Calculated properties

1. NH3(ads) → NH2(ads) + H(ads) on Al3Sc(111) with mixed Al/Sc termination: optB88-vdW//rev-vdW-DF2 (remark: not checked against measurements) surface reaction energy ΔE, each adsorbate in its own cell -0.49 eV